Simulation summary

r2SCAN on r2SCAN+rVV10 geometries predicts that a Hf atom (bonded to 4 I, and to 3 Co of the surface) of intact adsorbed HfI4 on adsorbate-free Co(0001) (coverage 1.19 per nm²) has a Bader effective charge of hafnium in the ground state of 1.59 e, a final-state partial charge on Hf from Bader analysis, including the charge of the core hole of 1.15 e, a ground-state local spin moment of Hf of -0.64 μ_B, a spin magnetic moment localised on the hafnium site with the core-level vacancy present of -1.07 μ_B and a Bader electron gain ΔN of the adsorbate in response to core ionization (overestimates the transferred charge) of 1.26.
DFT-r2SCAN predicts that a vacancy of S next to a vacancy of Zn in zinc-blende ZnS (space group F-43m) (charge -2, atom: Zn with 4 S at 2.26 to 2.38 Å, 3.7 Å from the defect) has a ground-state partial charge on zinc from Bader analysis of 0.92 e and a Δq<sub>Bader</sub>(Zn) relative to the pristine bulk of -0.02 e.
DD-r2SCAN predicts that a C-for-Si substitution paired with a B-for-Si substitution (CSi–BSi) in beta-Si<sub>3</sub>N<sub>4</sub> (space group P6<sub>3</sub>/m, No. 176) (net spin 1 μB at charge 0 and 0 μB at charge -1, in a metastable form at charge 0) (remark: the pair isn't bound at some charges) has a total mass-weighted distortion ΔQ (0/-1) of 1.16 amu^½ Å and a largest atom displacement on changing charge state, 0/-1 of 0.13 Å.
harmonic transition-state theory on optB88-vdW//rev-vdW-DF2 gives the reaction Ru(EtCp)2* → Ru(cyclo[C(CHCH3)CHCHCHCH])(EtCp)* + H* on Ru(0001) precovered with 7.5 CO per nm² (1.59 nm² cell) (remark: the same calculation in rev-vdW-DF2 missed its lab check on clean surfaces' barriers; any barrier to entering the layer is left out; may be too fast, as any rise to the separated fragments isn't counted) a decadic logarithm of the reactive sticking coefficient at 300 °C in the absence of blocking by the layer of 0.0.
r2SCAN with half a core hole predicts that an O atom (neighbours Zn at 2.10 Å (which has 5 O), In at 2.20 Å (5 O), In at 2.27 Å (5 O), In at 2.33 Å (6 O); 2.66 Å from the defect) at an O vacancy (charge +2; the missing O was bonded to 2 In and 2 Zn; nearest metals Zn at 2.5 Å, Zn at 2.5 Å, In at 2.5 Å, In at 3.0 Å and Zn at 3.1 Å) in amorphous In-Ga-Zn oxide (In:Ga:Zn = 2:1:3) (1 eV broadening, energy scale calibrated to ZnO's measured peak) (remark: not checked against measurements; a learned potential made the glass) has a σ<sub>peak</sub> (O K-edge absorption, 1st of 3 peaks) of 1.15 Mb, a cross section at the 2nd of 3 maxima in the O K-edge NEXAFS of 1.00 Mb and an absolute height of the 3rd of 3 oxygen K-edge absorption peaks of 0.45 Mb.
DD-PBE0 on HSE06 geometries predicts that an Y-for-Hf substitution paired with a Sr-for-Hf substitution (YHf–SrHf) in HfO<sub>2</sub> (space group Pca2<sub>1</sub>, No. 29) (charge 0, spin 1/2, about C1 symmetry, nucleus: O with 2 Hf at 2.06 Å, 1 Y at 2.25 Å and 1 Sr at 2.86 Å, 2.61 Å from the atom with the most spin) (remark: a lower, rearranged state exists; the electron may be partly the host's own) has an isotropic hyperfine parameter a for ¹⁷O of -11.6 MHz, an A<sub>dip</sub>(¹⁷O) (A∥ = A<sub>iso</sub> + 2A_dip) of -10.3 MHz, a ¹⁷O NQCC of 0.98 MHz and a ∫(ρ↑ − ρ↓) dV over the atom's Voronoi cell of 0.059 electrons.
r2SCAN+rVV10 with HSE06 band edges gives a Hf-for-Bi substitution (HfBi) in rhombohedral Bi<sub>2</sub>Se<sub>3</sub> (space group R-3m, No. 166) (with the pure elements as reservoirs) (remark: not checked against measurements) a formation energy (E<sub>F</sub> = E<sub>g</sub>/2) of -3.06 eV and a q minimizing the formation energy E<sub>f</sub>(q) at E<sub>F</sub> = E<sub>g</sub>/2 above the VBM of 1 e.
ωB97X-D3(BJ) gives gaseous TeMePh⁺ (doublet, cation of: methyl(phenyl)tellurium) a zero-point energy E<sub>ZP</sub> of 3.498 eV.
optB88-vdW//rev-vdW-DF2 predicts that the reaction ScCp2Cl* → ScCp2* + Cl* on Al/Sc-terminated Al3Sc(111) precovered with 2.5 (Cp) per nm² (2.03 nm² cell) (remark: the same calculation in rev-vdW-DF2 missed its lab check on clean surfaces' barriers; an adsorbed state may be short-lived; the surface itself rearranges) has a forward activation barrier from the adsorbed reactant of 0.80 eV.
r2SCAN on r2SCAN+rVV10 geometries gives a slab model of the tetragonal Hf<sub>0.5</sub>Zr<sub>0.5</sub>O<sub>2</sub> (100) surface (P42/nmc, free-standing, 8 cation layers) (indexed on a 3.6 × 3.6 × 5.2 Å cell, Hf and Zr in alternate planes, with 3 HCl taken up on each face per 37 Å² cell) (remark: not checked against measurements) a specific surface energy (mean of both faces, relative to the crystal and free HCl at 0 K) of -0.34 J m⁻², a ΔE vs. bulk m-phase (P21/c) and free HCl at 0 K of 15.9 meV per cation and a parent-crystal ΔE vs. bulk monoclinic (P21/c) of 113.7 meV per cation.
DFT-HSE06 gives an interstitial H atom paired with the Si vacancy (H<sub>i</sub>–V<sub>Si</sub>) in alpha-quartz SiO<sub>2</sub> (in its lowest form at each charge) (remark: the supercell may bias an open shell's anisotropy; depends on the cell's size; not checked against measurements) a formation energy sensitivity to equibiaxial tensile strain in the (001) plane for the defect with charge 0, ∂E<sub>form</sub>/∂ε of -43 meV/%, a lowest slope of formation energy vs. tensile strain among defect orientations, uniaxial stress along [100], charge 0 of -73 meV/% and a strain derivative of the defect formation energy for uniaxial stress along [100] (tensile strain positive), charge state 0, maximum over defect orientations of 60 meV/%.
rev-vdW-DF2 predicts that RhCl(PF₃)₂ adsorbed on the Rh(111) surface precovered with 10.2 × 10^14 O atoms/cm² (in-plane cell area 1.57 nm²) (remark: this method missed its lab check on clean surfaces; it may split as it lands) has a ΔE<sub>ads</sub> relative to the clean surface (positive = weaker adsorption) of 1.01 eV.
PBEsol on HSE06 geometries predicts that a Pb-for-Zr substitution (PbZr) in m-ZrO<sub>2</sub> (charge +1, spin 1/2, about C1 symmetry, nucleus: O with 3 Zr at 2.12 to 2.17 Å and 1 O at 2.31 Å, 2.31 Å from the atom with the most spin) has an isotropic hyperfine parameter a for ¹⁷O of -33.1 MHz, an A<sub>dip</sub>(¹⁷O) (A∥ = A<sub>iso</sub> + 2A_dip) of -54.0 MHz, a ¹⁷O NQCC of -5.46 MHz and a ∫(ρ↑ − ρ↓) dV over the atom's Voronoi cell of 0.353 electrons.
ωB97M-V//ωB97X-D3(BJ) predicts that the product adduct Hf(N(CH<sub>3</sub>)<sub>2</sub>)3(NH<sub>2</sub>NH)···HN(CH<sub>3</sub>)<sub>2</sub> of the gas-phase protolysis of Hf(N(CH<sub>3</sub>)<sub>2</sub>)4 by N<sub>2</sub>H<sub>4</sub> (singlet) (remark: not checked against measurements) has a H − H(separated reactants) at 298 K of -94.4 kJ/mol.
harmonic transition-state theory on optB88-vdW//rev-vdW-DF2 predicts that the reaction Ir(acac)2* + H* → Ir(acac)* + Hacac* on Ir(211) (Hacac: acetylacetone (enol), acac: acetylacetonate) (remark: the same calculation in rev-vdW-DF2 missed its lab check on barriers; the saddle is only one stage's, and another may be higher; the barrier may be far too high, as the path may not begin at the reactant's lowest pose; DFT didn't follow the whole path) has a log10(k<sub>f</sub>/s⁻¹) at 200 °C, per site at unit coverages of -3.6, a log10(k<sub>f</sub>/s⁻¹) at 300 °C, per site at unit coverages of -0.6, a log10(k<sub>f</sub>/s⁻¹) at 400 °C, per site at unit coverages of 1.4 and a log10(k<sub>rev</sub>/s⁻¹) at 300 °C, per site at unit coverages of 2.2.
r2SCAN with half a core hole predicts that an O atom (of a hydroxyl; neighbours Ga at 1.87 Å (which has 4 O), In at 2.18 Å (5 O); H at 0.990 Å; 0.99 Å from the defect) at interstitial H (charge +1; as a hydroxyl; nearest metals In at 2.5 Å, Ga at 2.5 Å, Zn at 2.9 Å, In at 2.9 Å and In at 3.1 Å) in amorphous phase of In-Ga-Zn-O with 5:1:3 cation stoichiometry (1 eV broadening, energy scale calibrated to ZnO's measured peak) (remark: such values missed their lab check; a learned potential made the glass; includes a lasting rearrangement of the glass) has an O K-edge absorption onset at a cross section of 0.25 Mb of 533.65 eV, a centroid energy of the O K-edge absorption spectrum between 528 and 548 eV of 540.18 eV, an oxygen K-edge absorption peak energy (1st of 3 peaks) of 538.4 eV, an E<sub>peak</sub> (O K-edge XAS, 2nd of 3 peaks) of 540.5 eV and an O K-edge XANES peak position (peak 3 of 3) of 542.4 eV.
r2SCAN+rVV10//rev-vdW-DF2 predicts that the elementary step CH<sub>3</sub>OH* + Cl* ⟶ CH<sub>3</sub>O* + HCl* on Cl-precovered Mo(321) at 7.2 Cl per nm² (1.11 nm² cell) (remark: not checked against measurements) has an energy change of the surface reaction, each species adsorbed on its own of 0.95 eV.
RPBE//rev-vdW-DF2 predicts that the reaction MoNBr* + H* → MoN* + HBr* on Mo/N-terminated β-Mo2N(001) (remark: this method puts whole depositions too far uphill) has an energy change of the surface reaction, each species adsorbed on its own of 2.67 eV.
RPBE gives F interfacial diffusion along the coincidence boundary between Cu(111) and 3C-SiC(111) terminated by Si (matched at 13:9 surface cells, rotated by 13.9°, SiC strained by -1.4% and -1.4%) (remark: the same calculation in r2SCAN missed its lab check; an idealized interface) an energy difference between substitutional F and the most stable state of F there of 0.00 eV, a relative energy of the substitutional F–vacancy pair on Cu sites, referenced to the most stable F state there of 0.33 eV and a ΔE(F_i) relative to the most stable F state there of 0.97 eV.
ωB97X-D3(BJ) gives the gas-phase formation of Ta(CH<sub>3</sub>)<sub>3</sub>I<sub>2</sub> and Al(CH<sub>3</sub>)<sub>2</sub>I from Ta(CH<sub>3</sub>)<sub>2</sub>I<sub>3</sub> and Al(CH<sub>3</sub>)<sub>3</sub> via ligand exchange a S(products) − S(reactants) at 298 K and 1 bar of 6.6 J/(mol K) and a change in zero-point energy on reaction of 0.4 kJ/mol.
RPBE//rev-vdW-DF2 gives SiH<sub>2</sub>Cl<sub>2</sub>* → SiH<sub>2</sub>Cl* + Cl* on Si-terminated C54-TiSi<sub>2</sub>(111) with 15.4 F/nm² preadsorbed (1.36 nm² cell) (remark: the layer has a lower arrangement that the search missed; the surface itself rearranges; counts from the reactant's rearranged layer; may include a further rebuilding of the surface; it binds differently on the clean surface; the clean surface's value is doubtful) a TS energy shift, covered minus clean surface, gas-referenced of 2.48 eV.
ωB97X-V predicts that an intermediate in the gas-phase formation of MoHBr(CO)₅ from Mo(CO)₅ and HBr via oxidative addition (singlet state, after bond formation but before bond cleavage) has a total Hirshfeld charge of the reactant 1 fragment of -0.08 e.
DFT-HSE06 gives Cl on O's site next to Si on Al's site in alpha-Al2O3 (space group R-3c) (charge -1, spin 1/2, about C1 symmetry, nucleus: O with 3 Al at 1.83 to 1.94 Å and 1 Si at 1.84 Å, 1.84 Å from the atom with the most spin) a principal component of A(¹⁷O) with the smallest absolute value of -44.5 MHz, a ¹⁷O principal hyperfine coupling constant (middle by magnitude) of -45.2 MHz, a ¹⁷O HFC principal value A<sub>ii</sub> (greatest in magnitude) of -73.1 MHz and a core contribution to the ¹⁷O Fermi contact term of 6.38 MHz.
DFT-HSE06 predicts that an Al vacancy near the interface of pseudomorphic Al0.25Ga0.75N on GaN(0001) (1.0 Å into the Al0.25Ga0.75N from interface 2, the N face, (000-1), of GaN against Al0.25Ga0.75N, at a site bonded to 4 N) (remark: one site in one model; the defect moves or rebonds away from this site; this method missed its lab check) has an isotropic 14N hyperfine parameter at the most spin-polarized atom in charge state +2 of 66.0 MHz.
DFT-r2SCAN gives substitutional aluminum (Al_Ga) near the interface in an amorphous Al<sub>2</sub>O<sub>3</sub>-on-InGaZnO<sub>4</sub> stack, both layers amorphous (6.3 Å into the amorphous InGaZnO4 from interface 1, at a site bonded to 4 O) (remark: one site in one model; shallow levels aren't counted) a thermodynamically stable charge state for all Fermi levels in the gap of amorphous InGaZnO<sub>4</sub> of 0.00 e.
transition-state theory on r2SCAN+rVV10 gives the ligand transfer F* + SiBr4 → Br* + SiFBr3, which hands Br to a top Li atom (originally bonded to 5 F) on LiF(100) (1.18 nm² cell) (remark: this method missed its lab check on barriers; the saddle may be that of another motion) a log10 of the reaction rate per free site (s⁻¹) from the gas at 1 Torr and 150 °C of -5.9, a log10 of the reaction rate per free site (s⁻¹) from the gas at 1 Torr and 250 °C of -4.6, a log10 of the reaction rate per free site (s⁻¹) from the gas at 1 Torr and 350 °C of -3.8, a log10 k (k in s⁻¹) at 150 °C, starting from the adsorbed state of 1.3, a log10 k (k in s⁻¹) at 250 °C, starting from the adsorbed state of 3.4 and a log10 k (k in s⁻¹) at 350 °C, starting from the adsorbed state of 4.8.
CCSD(T)//ωB97X-D3(BJ) gives the gas-phase dissociative ionization e⁻ + c-C4H3F5 → C4H3F4 (SMILES F[C]1CC(F)C1(F)F) + F⁺ + 2 e⁻ (parent molecule: 1,1,2,2,3-pentafluorocyclobutane) a thermochemical threshold at 0 K of 22.42 eV.
LAK on r2SCAN geometries gives InGaZnO4 (R3m) with Y on 11.1% of the Zn sites (1.4×10²¹ cm⁻³) (crystal with Ga and Zn in separate layers, periodic array of neutral dopants, at the undoped r2SCAN lattice, no spin-orbit coupling) (remark: the same calculation in HSE06 missed its lab check) a m<sub>opt</sub>,∥c (undoped host, RBA, matched electron concentration) of 0.518 m_e and a free-carrier optical mass for light polarized perpendicular to c (rigid-band host, equal electron concentration) of 0.444 m_e.
HSE06 on r2SCAN geometries gives an O atom (bonded to 4 In; 2.79 Å from the defect) at an O vacancy with one H 2.5 Å away (charge -1; as H on metal; the missing O was bonded to 3 In; the metals nearest to the vacant site are In at 1.7 Å, In at 2.0 Å, In at 2.5 Å, In at 3.3 Å and In at 4.0 Å) in In<sub>2</sub>O<sub>3</sub> (amorphous) (remark: such values missed their lab check; a learned potential made the glass; it may ionize in a larger cell; metals trap two of the electrons, and in HSE06 such forms are almost never as stable as charge +1) a nuclear quadrupole coupling constant C_Q of ¹⁷O of -2.11 MHz.
RPBE//r2SCAN+rVV10 gives the removal of one surface atom as Nb(g) on initially clean NbN(100) after O-for-N substitution at 10.3 nm⁻² (0.78 nm² cell) (remark: not checked against measurements; a rebuilt layer, which a real surface needn't reach; an upper bound) an energy cost of removal at the easiest site found, with any ligands abstracted from the surface of 7.00 eV.
HSE06 on r2SCAN geometries gives a Zn atom (neighbours O at 1.93, 1.95 and 2.07 Å; H at 1.68 Å; nearest metal Ga at 3.03 Å; 1.68 Å from the defect) at an O vacancy holding one H (charge -1; as H on metal; the missing O was bonded to 2 In, 1 Ga and 1 Zn; nearest metals In at 1.7 Å, Ga at 1.8 Å, Zn at 2.3 Å, In at 2.5 Å and Zn at 3.8 Å) in amorphous phase of In-Ga-Zn-O with 4:1:1 cation stoichiometry (remark: such values missed their lab check; a learned potential made the glass; metals trap two of the electrons, and in HSE06 such forms are almost never as stable as charge +1) a ⁶⁷Zn quadrupolar coupling constant C_Q of -23.6 MHz and a quadrupolar asymmetry of 0.31.
DFT-r2SCAN gives vacancy-assisted Ta migration in TiB<sub>2</sub> (space group P6/mmm, No. 191) (on Ti's site, paired with a vacancy of Ti, rich limits set by the pure elements or spontaneous vacancies, ignoring other compounds) (remark: this method missed its lab check; may not be converged with the cell's size; diffusion in real samples may be far faster) an activation energy of diffusion with equilibrium vacancies, Ti-rich of 12.57 eV and an activation energy of diffusion with equilibrium vacancies, B-rich of 9.21 eV.